Relaxed structures from a DFT study of these cases:
- bis(acetylacetonato)dioxomolybdenum adsorbed on amorphous Al2O3 with 7.2 OH per nm²
- the reaction O-H* + MoO2(acac)2 → O-MoO(OH)(acac)2* (MoO2(acac)2 = bis(acetylacetonato)dioxomolybdenum) on amorphous Al2O3 with 7.2 OH per nm²
- the reaction O-H* + MoO2(acac)2 → O-MoO2(acac)* + Hacac (MoO2(acac)2 = bis(acetylacetonato)dioxomolybdenum) on amorphous Al2O3 with 7.2 OH per nm²
- the reaction MoO2(acac)2 → MoO2(acac)* + acac* (MoO2(acac)2 = bis(acetylacetonato)dioxomolybdenum) on amorphous Al2O3 with 7.2 OH per nm²

They can include metastable forms and reference structures, such as a clean host or a free molecule. Learned potentials proposed many of the starting structures, and made any amorphous part.

A slab (Al72H28O122), relaxed in r2SCAN+rVV10 with the first 104 atoms held:
222
Lattice="14.9465 0 0 -0.4733 14.8365 0 0 0 35" pbc="T T F"
H 10.179 3.767 6
H 2.469 11.185 6
H 1.038 0.044 6.198
H 8.275 7.462 6.198
H 3.041 3.541 6.731
H 10.277 10.959 6.731
O 0.355 0.411 6.761
O 10.582 3.503 6.828
O 7.592 7.829 6.761
O 2.872 10.921 6.828
H 12.92 3.476 7.071
H 5.21 10.894 7.071
O 3.419 3.941 7.52
O 10.655 11.36 7.52
H 5.532 0.909 7.611
H 12.769 8.327 7.611
O 12.959 4.206 7.703
H 6.51 6.627 7.696
O 5.249 11.624 7.703
H 13.746 14.045 7.696
O 0.908 3.279 7.923
O 9.609 5.759 7.856
O 8.144 10.697 7.923
O 1.899 13.177 7.856
O 2.869 1.349 8.008
O 5.553 1.782 8.013
O 10.106 8.767 8.008
O 12.79 9.2 8.013
O 9.796 0.95 8.106
Al 0.861 1.464 8.097
Al 9.611 2.621 8.104
O 7.967 3.343 8.13
Al 11.228 4.802 8.081
O 2.086 8.368 8.106
Al 8.097 8.882 8.097
Al 1.901 10.039 8.104
O 0.257 10.761 8.13
Al 3.518 12.22 8.081
O 6.422 5.827 8.281
O 13.659 13.245 8.281
Al 8.092 5.105 8.485
Al 0.382 12.523 8.485
Al 4.02 2.601 8.626
O 11.853 6.381 8.639
Al 11.257 10.019 8.626
O 4.143 13.8 8.639
O 14.058 1.818 8.656
O 6.348 9.236 8.656
Al 2.06 4.405 8.78
Al 10.14 7.227 8.85
Al 9.296 11.824 8.78
Al 2.43 14.646 8.85
Al 14.329 3.702 8.858
Al 6.62 11.12 8.858
O 3.364 5.818 9.201
O 10.6 13.236 9.201
Al 6.812 2.434 9.336
O 10.482 3.667 9.326
Al 14.048 9.853 9.336
O 2.772 11.086 9.326
Al 10.332 0.011 9.432
O 1.192 0.202 9.424
Al 2.622 7.429 9.432
O 8.428 7.62 9.424
O 5.396 3.583 9.509
O 0.506 5.039 9.528
Al 5.085 5.312 9.5
O 12.633 11.001 9.509
O 7.743 12.458 9.528
Al 12.322 12.73 9.5
O 2.82 3.28 9.972
O 10.057 10.698 9.972
Al 12.64 7.015 10.114
Al 4.93 14.433 10.114
O 6.635 0.832 10.174
Al 13.199 1.684 10.16
O 8.344 5.219 10.245
O 13.872 8.251 10.174
Al 5.489 9.102 10.16
O 0.634 12.638 10.245
O 11.574 0.961 10.329
O 3.864 8.38 10.329
O 13.266 3.426 10.36
O 5.556 10.844 10.36
O 3.74 0.205 10.503
O 10.977 7.623 10.503
O 8.234 2.634 10.619
O 0.524 10.052 10.619
Al 7.493 6.852 10.739
O 1.411 7.275 10.674
Al -0.216 14.27 10.739
O 8.648 14.694 10.674
Al 9.451 3.925 10.782
Al 1.741 11.344 10.782
O 5.783 6.028 10.955
O 13.02 13.446 10.955
O 13.334 5.786 11.122
O 5.624 13.205 11.122
Al 0.322 5.853 11.183
Al 7.559 13.271 11.183
O 14.385 0.993 11.252
O 6.675 8.411 11.252
Al 7.978 1.094 11.604
Al 0.268 8.512 11.604
Al 2.661 3.554 11.642
Al 9.898 10.972 11.642
Al 12.511 4.327 11.701
Al 4.802 11.746 11.701
O 10.706 4.464 11.953
O 2.997 11.883 11.953
Al 2.941 0.412 12.088
Al 11.051 0.922 12.083
Al 10.178 7.83 12.088
Al 3.341 8.34 12.083
O 1.126 4.376 12.192
O 8.621 6.933 12.21
O 8.362 11.794 12.192
O 0.912 14.351 12.209
O 4.003 4.339 12.5
O 11.24 11.758 12.499
O 9.551 1.702 12.569
O 2.82 2.101 12.578
O 0.146 6.92 12.621
O 1.842 9.12 12.568
O 10.057 9.519 12.577
O 7.384 14.338 12.622
O 12.363 2.051 12.659
Al 5.186 5.75 12.689
O 4.654 9.467 12.662
Al 12.423 13.169 12.689
O 6.64 1.695 12.77
O 13.877 9.114 12.77
Al 13.953 1.241 12.898
Al 6.245 8.66 12.898
O 3.727 6.922 13.064
O 10.965 14.342 13.064
O 11.382 7.193 13.178
O 3.672 14.61 13.178
O 6.647 4.77 13.322
O 13.884 12.188 13.321
O 12.703 4.535 13.512
O 6.234 7.069 13.533
O 4.993 11.953 13.512
O 13.471 14.487 13.533
Al 7.823 6.292 13.71
Al 0.113 13.71 13.709
Al 5.426 0.787 13.782
Al 6.649 3.112 13.831
Al 10.839 4.87 13.809
Al 12.662 8.206 13.783
Al 13.887 10.531 13.831
Al 3.131 12.29 13.809
Al 0.685 3.844 13.872
Al 7.921 11.262 13.872
O 14.489 2.511 13.962
Al 3.672 3.43 14.044
O 6.779 9.929 13.963
Al 10.909 10.849 14.043
Al 9.487 2.058 14.311
O 9.112 5.166 14.344
Al 0.344 6.88 14.326
Al 1.777 9.477 14.311
O 1.403 12.585 14.343
Al 7.582 14.297 14.327
O 5.064 2.453 14.498
Al 12.56 2.799 14.46
O 10.801 3.178 14.534
O 12.301 9.873 14.497
Al 4.849 10.216 14.461
O 3.091 10.598 14.534
H 8.691 4.254 14.658
H 0.982 11.673 14.657
O 8.081 2.933 14.797
O 2.056 3.124 14.788
O 0.111 5.205 14.805
O 0.372 10.352 14.798
O 9.293 10.542 14.787
O 7.348 12.622 14.806
O 1.335 0.049 14.918
O 9.505 0.336 14.881
O 3.967 5.082 14.905
Al 3.508 6.981 14.935
O 13.629 7.22 14.919
O 8.572 7.467 14.92
O 1.792 7.754 14.88
O 11.203 12.501 14.904
Al 10.749 14.402 14.937
O 5.92 14.637 14.919
Al 13.166 5.441 15.094
Al 5.457 12.859 15.095
O 12.319 1.105 15.169
O 4.604 8.521 15.173
O 11.39 5.758 15.341
O 3.681 13.177 15.342
Al 1.527 1.641 15.651
Al 8.767 9.06 15.652
O 13.114 3.799 15.942
H 4.02 5.027 15.876
Al 9.866 6.521 15.864
O 5.404 11.215 15.942
H 11.267 12.442 15.873
Al 2.155 13.939 15.864
H 12.727 0.958 16.032
H 4.972 8.391 16.055
O 3.027 0.884 16.37
H 13.913 3.409 16.352
O 10.268 8.302 16.368
H 6.206 10.827 16.35
O 3.598 6.663 16.689
O 10.852 14.081 16.688
O 0.316 2.172 16.778
O 7.564 9.6 16.783
H 3.606 1.172 17.076
H 10.843 8.589 17.077
O 9.171 5.871 17.291
H 3.081 7.188 17.299
O 1.461 13.29 17.291
H 10.379 14.635 17.308
H 9.298 4.955 17.531
H 1.575 12.371 17.524
H 0.198 1.681 17.593
H 7.428 9.097 17.587

A slab (Al72C5H34MoO126), relaxed in r2SCAN+rVV10 with the first 104 atoms held:
238
Lattice="14.9465 0 0 -0.4733 14.8365 0 0 0 35" pbc="T T F"
H 10.179 3.767 6
H 2.469 11.185 6
H 1.038 0.044 6.198
H 8.275 7.462 6.198
H 3.041 3.541 6.731
H 10.277 10.959 6.731
O 0.355 0.411 6.761
O 10.582 3.503 6.828
O 7.592 7.829 6.761
O 2.872 10.921 6.828
H 12.92 3.476 7.071
H 5.21 10.894 7.071
O 3.419 3.941 7.52
O 10.655 11.36 7.52
H 5.532 0.909 7.611
H 12.769 8.327 7.611
O 12.959 4.206 7.703
H 6.51 6.627 7.696
O 5.249 11.624 7.703
H 13.746 14.045 7.696
O 0.908 3.279 7.923
O 9.609 5.759 7.856
O 8.144 10.697 7.923
O 1.899 13.177 7.856
O 2.869 1.349 8.008
O 5.553 1.782 8.013
O 10.106 8.767 8.008
O 12.79 9.2 8.013
O 9.796 0.95 8.106
Al 0.861 1.464 8.097
Al 9.611 2.621 8.104
O 7.967 3.343 8.13
Al 11.228 4.802 8.081
O 2.086 8.368 8.106
Al 8.097 8.882 8.097
Al 1.901 10.039 8.104
O 0.257 10.761 8.13
Al 3.518 12.22 8.081
O 6.422 5.827 8.281
O 13.659 13.245 8.281
Al 8.092 5.105 8.485
Al 0.382 12.523 8.485
Al 4.02 2.601 8.626
O 11.853 6.381 8.639
Al 11.257 10.019 8.626
O 4.143 13.8 8.639
O 14.058 1.818 8.656
O 6.348 9.236 8.656
Al 2.06 4.405 8.78
Al 10.14 7.227 8.85
Al 9.296 11.824 8.78
Al 2.43 14.646 8.85
Al 14.329 3.702 8.858
Al 6.62 11.12 8.858
O 3.364 5.818 9.201
O 10.6 13.236 9.201
Al 6.812 2.434 9.336
O 10.482 3.667 9.326
Al 14.048 9.853 9.336
O 2.772 11.086 9.326
Al 10.332 0.011 9.432
O 1.192 0.202 9.424
Al 2.622 7.429 9.432
O 8.428 7.62 9.424
O 5.396 3.583 9.509
O 0.506 5.039 9.528
Al 5.085 5.312 9.5
O 12.633 11.001 9.509
O 7.743 12.458 9.528
Al 12.322 12.73 9.5
O 2.82 3.28 9.972
O 10.057 10.698 9.972
Al 12.64 7.015 10.114
Al 4.93 14.433 10.114
O 6.635 0.832 10.174
Al 13.199 1.684 10.16
O 8.344 5.219 10.245
O 13.872 8.251 10.174
Al 5.489 9.102 10.16
O 0.634 12.638 10.245
O 11.574 0.961 10.329
O 3.864 8.38 10.329
O 13.266 3.426 10.36
O 5.556 10.844 10.36
O 3.74 0.205 10.503
O 10.977 7.623 10.503
O 8.234 2.634 10.619
O 0.524 10.052 10.619
Al 7.493 6.852 10.739
O 1.411 7.275 10.674
Al -0.216 14.27 10.739
O 8.648 14.694 10.674
Al 9.451 3.925 10.782
Al 1.741 11.344 10.782
O 5.783 6.028 10.955
O 13.02 13.446 10.955
O 13.334 5.786 11.122
O 5.624 13.205 11.122
Al 0.322 5.853 11.183
Al 7.559 13.271 11.183
O 14.385 0.993 11.252
O 6.675 8.411 11.252
Al 7.978 1.094 11.604
Al 0.268 8.512 11.604
Al 2.661 3.553 11.643
Al 9.886 10.973 11.634
Al 12.509 4.337 11.7
Al 4.803 11.747 11.702
O 10.707 4.458 11.958
O 2.996 11.883 11.953
Al 2.939 0.411 12.088
Al 11.042 0.911 12.08
Al 10.184 7.831 12.09
Al 3.346 8.338 12.086
O 1.118 4.367 12.192
O 8.622 6.944 12.22
O 8.357 11.797 12.185
O 0.905 14.356 12.213
O 4 4.342 12.502
O 11.245 11.753 12.459
O 9.551 1.706 12.566
O 2.815 2.098 12.575
O 0.149 6.914 12.623
O 1.844 9.117 12.567
O 10.072 9.522 12.57
O 7.378 14.341 12.617
O 12.361 2.006 12.699
Al 5.193 5.751 12.694
O 4.657 9.464 12.665
Al 12.422 13.156 12.698
O 6.635 1.696 12.77
O 13.891 9.11 12.77
Al 13.968 1.229 12.897
Al 6.251 8.663 12.898
O 3.733 6.923 13.07
O 10.947 14.326 13.052
O 11.393 7.2 13.176
O 3.664 14.607 13.183
O 6.645 4.774 13.334
O 13.906 12.186 13.302
O 12.7 4.515 13.512
O 6.24 7.075 13.539
O 4.993 11.953 13.511
O 13.46 14.482 13.546
Al 7.832 6.316 13.735
Al 0.111 13.707 13.712
Al 5.419 0.787 13.783
Al 6.649 3.113 13.834
Al 10.836 4.858 13.822
Al 12.676 8.205 13.783
Al 13.905 10.531 13.822
Al 3.135 12.288 13.81
Al 0.678 3.831 13.871
Al 7.924 11.267 13.871
O 14.485 2.491 13.978
Al 3.674 3.438 14.048
O 6.789 9.928 13.96
Al 10.932 10.837 13.995
Al 9.481 2.049 14.313
O 9.111 5.176 14.342
Al 0.348 6.87 14.328
Al 1.78 9.472 14.31
O 1.408 12.589 14.35
Al 7.563 14.297 14.322
O 5.06 2.453 14.5
Al 12.549 2.761 14.468
O 10.798 3.168 14.549
O 12.319 9.879 14.483
Al 4.85 10.213 14.462
O 3.092 10.594 14.531
H 8.692 4.274 14.663
H 0.989 11.672 14.662
O 8.078 2.924 14.8
O 2.056 3.123 14.785
O 0.106 5.192 14.806
O 0.381 10.357 14.798
O 9.332 10.59 14.751
O 11.342 12.539 14.83
O 7.342 12.624 14.798
O 1.323 0.046 14.929
O 9.498 0.317 14.853
O 3.97 5.082 14.911
Al 3.512 6.982 14.944
O 13.634 7.211 14.919
O 1.793 7.751 14.878
Al 10.723 14.363 14.899
O 5.908 14.635 14.919
O 8.572 7.5 14.965
Al 13.168 5.426 15.088
Al 5.458 12.85 15.105
O 4.608 8.519 15.187
O 12.252 1.047 15.251
O 11.399 5.761 15.338
O 3.681 13.166 15.349
Al 1.542 1.64 15.651
Al 8.802 9.12 15.667
H 11.571 12.289 15.748
O 13.11 3.769 15.943
H 4.025 5.025 15.882
Al 9.91 6.582 15.892
O 5.408 11.204 15.938
Al 2.154 13.929 15.858
H 4.989 8.396 16.067
H 12.381 1.076 16.206
O 3.047 0.874 16.348
H 13.922 3.392 16.342
O 10.323 8.364 16.336
H 6.225 10.806 16.318
O 3.579 6.649 16.693
O 10.557 14.044 16.704
O 0.368 2.193 16.808
O 7.635 9.743 16.794
H 10.956 8.755 16.94
H 3.669 1.174 17.009
O 9.262 5.882 17.316
H 3.121 7.216 17.312
O 1.447 13.289 17.288
H 7.963 10.414 17.405
O 11.145 11.502 17.362
H 0.174 1.612 17.545
H 9.428 4.959 17.504
H 1.588 12.375 17.528
O 8.596 12.455 17.918
Mo 10.255 12.829 18.01
O 10.858 14.387 19.248
O 10.432 11.871 19.895
H 12.852 1.421 20.242
C 11.169 14.532 20.487
H 11.185 1.757 20.664
C 12.024 1.088 20.87
C 10.777 12.203 21.068
C 11.159 13.505 21.417
H 11.42 10.308 21.762
H 12.304 1.166 21.918
H 9.75 10.687 22.136
C 10.755 11.11 22.088
H 11.444 13.716 22.437
H 11.056 11.457 23.073

A slab (Al72C5H34MoO126), relaxed in r2SCAN+rVV10 with the first 104 atoms held:
238
Lattice="14.9465 0 0 -0.4733 14.8365 0 0 0 35" pbc="T T F"
H 10.179 3.767 6
H 2.469 11.185 6
H 1.038 0.044 6.198
H 8.275 7.462 6.198
H 3.041 3.541 6.731
H 10.277 10.959 6.731
O 0.355 0.411 6.761
O 10.582 3.503 6.828
O 7.592 7.829 6.761
O 2.872 10.921 6.828
H 12.92 3.476 7.071
H 5.21 10.894 7.071
O 3.419 3.941 7.52
O 10.655 11.36 7.52
H 5.532 0.909 7.611
H 12.769 8.327 7.611
O 12.959 4.206 7.703
H 6.51 6.627 7.696
O 5.249 11.624 7.703
H 13.746 14.045 7.696
O 0.908 3.279 7.923
O 9.609 5.759 7.856
O 8.144 10.697 7.923
O 1.899 13.177 7.856
O 2.869 1.349 8.008
O 5.553 1.782 8.013
O 10.106 8.767 8.008
O 12.79 9.2 8.013
O 9.796 0.95 8.106
Al 0.861 1.464 8.097
Al 9.611 2.621 8.104
O 7.967 3.343 8.13
Al 11.228 4.802 8.081
O 2.086 8.368 8.106
Al 8.097 8.882 8.097
Al 1.901 10.039 8.104
O 0.257 10.761 8.13
Al 3.518 12.22 8.081
O 6.422 5.827 8.281
O 13.659 13.245 8.281
Al 8.092 5.105 8.485
Al 0.382 12.523 8.485
Al 4.02 2.601 8.626
O 11.853 6.381 8.639
Al 11.257 10.019 8.626
O 4.143 13.8 8.639
O 14.058 1.818 8.656
O 6.348 9.236 8.656
Al 2.06 4.405 8.78
Al 10.14 7.227 8.85
Al 9.296 11.824 8.78
Al 2.43 14.646 8.85
Al 14.329 3.702 8.858
Al 6.62 11.12 8.858
O 3.364 5.818 9.201
O 10.6 13.236 9.201
Al 6.812 2.434 9.336
O 10.482 3.667 9.326
Al 14.048 9.853 9.336
O 2.772 11.086 9.326
Al 10.332 0.011 9.432
O 1.192 0.202 9.424
Al 2.622 7.429 9.432
O 8.428 7.62 9.424
O 5.396 3.583 9.509
O 0.506 5.039 9.528
Al 5.085 5.312 9.5
O 12.633 11.001 9.509
O 7.743 12.458 9.528
Al 12.322 12.73 9.5
O 2.82 3.28 9.972
O 10.057 10.698 9.972
Al 12.64 7.015 10.114
Al 4.93 14.433 10.114
O 6.635 0.832 10.174
Al 13.199 1.684 10.16
O 8.344 5.219 10.245
O 13.872 8.251 10.174
Al 5.489 9.102 10.16
O 0.634 12.638 10.245
O 11.574 0.961 10.329
O 3.864 8.38 10.329
O 13.266 3.426 10.36
O 5.556 10.844 10.36
O 3.74 0.205 10.503
O 10.977 7.623 10.503
O 8.234 2.634 10.619
O 0.524 10.052 10.619
Al 7.493 6.852 10.739
O 1.411 7.275 10.674
Al -0.216 14.27 10.739
O 8.648 14.694 10.674
Al 9.451 3.925 10.782
Al 1.741 11.344 10.782
O 5.783 6.028 10.955
O 13.02 13.446 10.955
O 13.334 5.786 11.122
O 5.624 13.205 11.122
Al 0.322 5.853 11.183
Al 7.559 13.271 11.183
O 14.385 0.993 11.252
O 6.675 8.411 11.252
Al 7.978 1.094 11.604
Al 0.268 8.512 11.604
Al 2.659 3.551 11.642
Al 9.894 10.98 11.635
Al 12.509 4.333 11.701
Al 4.801 11.744 11.703
O 10.706 4.458 11.955
O 2.995 11.885 11.953
Al 2.938 0.409 12.087
Al 11.049 0.914 12.086
Al 10.182 7.833 12.089
Al 3.341 8.34 12.083
O 1.123 4.375 12.19
O 8.623 6.938 12.211
O 8.358 11.793 12.189
O 0.905 14.351 12.215
O 4 4.339 12.499
O 11.247 11.756 12.48
O 9.551 1.692 12.578
O 2.813 2.096 12.574
O 0.146 6.919 12.622
O 1.841 9.121 12.566
O 10.072 9.527 12.57
O 7.384 14.338 12.623
O 12.362 2.029 12.679
Al 5.19 5.748 12.693
O 4.651 9.471 12.657
Al 12.423 13.166 12.68
O 6.629 1.692 12.762
O 13.886 9.119 12.776
Al 13.962 1.24 12.896
Al 6.238 8.657 12.898
O 3.732 6.926 13.068
O 10.969 14.332 13.063
O 11.391 7.203 13.173
O 3.66 14.602 13.184
O 6.644 4.764 13.327
O 13.879 12.194 13.331
O 12.697 4.527 13.512
O 6.241 7.067 13.536
O 4.99 11.957 13.513
O 13.464 14.489 13.537
Al 7.831 6.293 13.717
Al 0.106 13.713 13.717
Al 5.422 0.781 13.778
Al 6.651 3.103 13.832
Al 10.832 4.856 13.818
Al 12.669 8.21 13.782
Al 13.884 10.535 13.836
Al 3.132 12.294 13.809
Al 0.683 3.843 13.87
Al 7.912 11.259 13.87
O 14.488 2.508 13.962
Al 3.678 3.439 14.046
O 6.771 9.925 13.965
Al 10.891 10.826 14.01
Al 9.491 2.038 14.327
O 9.106 5.149 14.327
Al 0.346 6.879 14.328
Al 1.774 9.48 14.308
Al 7.579 14.29 14.329
O 1.403 12.594 14.353
O 5.06 2.447 14.498
Al 12.556 2.782 14.462
O 10.8 3.169 14.546
O 12.296 9.879 14.49
Al 4.847 10.218 14.463
O 3.088 10.598 14.531
H 8.691 4.249 14.649
H 0.98 11.674 14.662
O 8.076 2.902 14.799
O 2.061 3.131 14.785
O 0.107 5.202 14.804
O 0.375 10.366 14.799
O 9.282 10.529 14.761
O 7.342 12.618 14.807
O 1.316 0.051 14.936
O 9.517 0.303 14.88
O 3.981 5.085 14.904
Al 3.513 6.987 14.943
O 13.631 7.219 14.92
O 8.587 7.462 14.93
O 1.794 7.759 14.877
O 11.123 12.504 14.898
Al 10.749 14.373 14.927
O 5.915 14.634 14.916
Al 13.164 5.438 15.089
Al 5.456 12.856 15.104
O 12.291 1.08 15.208
O 4.614 8.523 15.178
O 11.389 5.765 15.337
O 3.678 13.173 15.352
Al 1.539 1.651 15.647
Al 8.752 9.07 15.656
H 11.15 12.227 15.842
O 13.113 3.789 15.94
H 4.048 5.028 15.874
Al 9.89 6.554 15.895
O 5.398 11.216 15.944
Al 2.151 13.937 15.853
H 5.089 8.372 16.005
H 12.469 1.061 16.157
H 13.928 3.411 16.335
H 6.2 10.816 16.345
O 3.035 0.877 16.357
O 10.247 8.339 16.397
O 3.585 6.642 16.687
O 7.483 9.572 16.737
O 0.354 2.211 16.786
O 10.785 14.193 16.758
H 3.689 1.192 16.98
H 10.863 8.738 17.014
O 9.21 5.855 17.303
H 3.177 7.236 17.314
O 1.44 13.288 17.286
H 0.042 1.586 17.441
O 10.8 11.584 17.435
H 9.34 4.929 17.501
H 1.582 12.369 17.509
H 7.592 9.426 17.678
Mo 10.723 13.123 18.222
H 0.175 14.599 18.679
O 12.419 14.179 18.808
O 9.176 13.394 18.851
H 14.641 1.098 19.406
C 0.052 0.076 19.548
C 13.364 13.985 19.665
O 11.254 12.14 20.025
H 0.695 0.038 20.425
C 13.355 12.987 20.627
C 12.271 12.116 20.778
H 14.193 12.909 21.303
H 12.095 10.11 21.445
C 12.248 11.1 21.877
H 13.161 11.108 22.466
H 11.392 11.3 22.524

A slab (Al72H28O122), relaxed in r2SCAN+rVV10 with the first 104 atoms held:
222
Lattice="14.9465 0 0 -0.4733 14.8365 0 0 0 35" pbc="T T F"
H 10.179 3.767 6
H 2.469 11.185 6
H 1.038 0.044 6.198
H 8.275 7.462 6.198
H 3.041 3.541 6.731
H 10.277 10.959 6.731
O 0.355 0.411 6.761
O 10.582 3.503 6.828
O 7.592 7.829 6.761
O 2.872 10.921 6.828
H 12.92 3.476 7.071
H 5.21 10.894 7.071
O 3.419 3.941 7.52
O 10.655 11.36 7.52
H 5.532 0.909 7.611
H 12.769 8.327 7.611
O 12.959 4.206 7.703
H 6.51 6.627 7.696
O 5.249 11.624 7.703
H 13.746 14.045 7.696
O 0.908 3.279 7.923
O 9.609 5.759 7.856
O 8.144 10.697 7.923
O 1.899 13.177 7.856
O 2.869 1.349 8.008
O 5.553 1.782 8.013
O 10.106 8.767 8.008
O 12.79 9.2 8.013
O 9.796 0.95 8.106
Al 0.861 1.464 8.097
Al 9.611 2.621 8.104
O 7.967 3.343 8.13
Al 11.228 4.802 8.081
O 2.086 8.368 8.106
Al 8.097 8.882 8.097
Al 1.901 10.039 8.104
O 0.257 10.761 8.13
Al 3.518 12.22 8.081
O 6.422 5.827 8.281
O 13.659 13.245 8.281
Al 8.092 5.105 8.485
Al 0.382 12.523 8.485
Al 4.02 2.601 8.626
O 11.853 6.381 8.639
Al 11.257 10.019 8.626
O 4.143 13.8 8.639
O 14.058 1.818 8.656
O 6.348 9.236 8.656
Al 2.06 4.405 8.78
Al 10.14 7.227 8.85
Al 9.296 11.824 8.78
Al 2.43 14.646 8.85
Al 14.329 3.702 8.858
Al 6.62 11.12 8.858
O 3.364 5.818 9.201
O 10.6 13.236 9.201
Al 6.812 2.434 9.336
O 10.482 3.667 9.326
Al 14.048 9.853 9.336
O 2.772 11.086 9.326
Al 10.332 0.011 9.432
O 1.192 0.202 9.424
Al 2.622 7.429 9.432
O 8.428 7.62 9.424
O 5.396 3.583 9.509
O 0.506 5.039 9.528
Al 5.085 5.312 9.5
O 12.633 11.001 9.509
O 7.743 12.458 9.528
Al 12.322 12.73 9.5
O 2.82 3.28 9.972
O 10.057 10.698 9.972
Al 12.64 7.015 10.114
Al 4.93 14.433 10.114
O 6.635 0.832 10.174
Al 13.199 1.684 10.16
O 8.344 5.219 10.245
O 13.872 8.251 10.174
Al 5.489 9.102 10.16
O 0.634 12.638 10.245
O 11.574 0.961 10.329
O 3.864 8.38 10.329
O 13.266 3.426 10.36
O 5.556 10.844 10.36
O 3.74 0.205 10.503
O 10.977 7.623 10.503
O 8.234 2.634 10.619
O 0.524 10.052 10.619
Al 7.493 6.852 10.739
O 1.411 7.275 10.674
Al -0.216 14.27 10.739
O 8.648 14.694 10.674
Al 9.451 3.925 10.782
Al 1.741 11.344 10.782
O 5.783 6.028 10.955
O 13.02 13.446 10.955
O 13.334 5.786 11.122
O 5.624 13.205 11.122
Al 0.322 5.853 11.183
Al 7.559 13.271 11.183
O 14.385 0.993 11.252
O 6.675 8.411 11.252
Al 7.978 1.094 11.604
Al 0.268 8.512 11.604
Al 2.659 3.553 11.642
Al 9.898 10.971 11.642
Al 12.511 4.327 11.702
Al 4.802 11.746 11.7
O 10.707 4.466 11.951
O 2.997 11.882 11.953
Al 2.94 0.411 12.088
Al 11.05 0.923 12.084
Al 10.178 7.828 12.087
Al 3.342 8.341 12.084
O 1.124 4.376 12.193
O 8.618 6.936 12.215
O 8.361 11.792 12.191
O 0.911 14.35 12.21
O 4.001 4.339 12.499
O 11.241 11.756 12.499
O 9.55 1.7 12.57
O 2.821 2.1 12.577
O 0.146 6.921 12.622
O 1.842 9.119 12.57
O 10.056 9.516 12.575
O 7.383 14.337 12.621
O 12.364 2.047 12.661
Al 5.183 5.75 12.686
O 4.657 9.467 12.663
Al 12.423 13.169 12.689
O 6.634 1.692 12.765
O 13.875 9.115 12.77
Al 13.955 1.242 12.898
Al 6.247 8.658 12.899
O 3.725 6.923 13.064
O 10.964 14.34 13.063
O 11.382 7.193 13.176
O 3.669 14.606 13.178
O 6.641 4.769 13.322
O 13.883 12.187 13.325
O 12.703 4.537 13.512
O 6.229 7.066 13.53
O 4.995 11.95 13.511
O 13.471 14.487 13.532
Al 7.816 6.284 13.709
Al 0.112 13.711 13.712
Al 5.423 0.785 13.781
Al 6.648 3.108 13.826
Al 10.839 4.868 13.811
Al 12.663 8.203 13.78
Al 13.886 10.529 13.834
Al 3.13 12.29 13.808
Al 0.682 3.843 13.874
Al 7.922 11.262 13.872
O 14.488 2.51 13.962
Al 3.67 3.427 14.042
O 6.787 9.92 13.973
Al 10.911 10.85 14.043
Al 9.486 2.06 14.316
O 9.111 5.164 14.337
Al 0.343 6.878 14.327
Al 1.777 9.475 14.313
O 1.402 12.585 14.343
Al 7.579 14.298 14.326
O 5.061 2.451 14.495
Al 12.558 2.796 14.462
O 10.802 3.178 14.526
O 12.3 9.868 14.502
Al 4.847 10.215 14.461
O 3.089 10.598 14.533
H 8.694 4.254 14.665
H 0.983 11.674 14.659
O 8.077 2.932 14.789
O 2.055 3.121 14.787
O 0.111 5.205 14.808
O 0.371 10.349 14.8
O 9.296 10.539 14.781
O 7.348 12.622 14.806
O 1.334 0.048 14.922
O 9.5 0.334 14.879
O 3.958 5.08 14.905
Al 3.509 6.981 14.934
O 13.627 7.219 14.92
O 1.793 7.752 14.883
O 11.203 12.5 14.906
Al 10.742 14.4 14.934
O 5.917 14.635 14.917
O 8.537 7.447 14.951
Al 13.161 5.439 15.098
Al 5.456 12.858 15.094
O 12.31 1.1 15.174
O 4.603 8.521 15.173
O 11.387 5.762 15.342
O 3.68 13.174 15.342
Al 8.758 9.056 15.641
Al 1.53 1.641 15.654
O 13.115 3.796 15.94
H 3.999 5.026 15.877
Al 9.857 6.499 15.87
O 5.403 11.215 15.942
H 11.249 12.449 15.878
Al 2.157 13.938 15.865
H 12.64 0.985 16.074
H 4.967 8.396 16.058
H 6.208 10.825 16.343
O 3.035 0.882 16.366
H 13.916 3.409 16.352
O 10.26 8.299 16.354
O 3.616 6.668 16.692
O 10.827 14.084 16.689
O 0.336 2.187 16.79
O 7.549 9.599 16.77
H 10.949 8.632 16.928
H 3.607 1.167 17.078
O 9.272 5.714 17.275
H 3.069 7.169 17.295
O 1.463 13.287 17.291
H 10.285 14.595 17.289
H 1.593 12.372 17.533
H 0.177 1.669 17.58
H 8.401 5.859 17.635
H 7.589 9.338 17.69
